Simulation summary

Compound & Case & Functional & Remark & Bonded O–Si distance [Å] & O–Hf(ads) bond length [Å] \\
\hline
OH-terminated α-cristobalite SiO$_{2}$(101) bearing 4.9 single Si–OH groups per square nanometer & surface O atom (bonded to Si, and to Hf of the adsorbate; 0.3 Å below the adsorbate-free surface's top heavy atom) beside the adsorbed product of the step O-Hf(NEtMe)3* + H2 → O-HfH(NEtMe)2* + HNEtMe (earlier: Hf(NEtMe)4 binds at O-H and loses NEtMe as HNEtMe), at a coverage of 0.61/nm² & r²SCAN+rVV10 & the product may have lower forms & 1.59 & 1.96 \\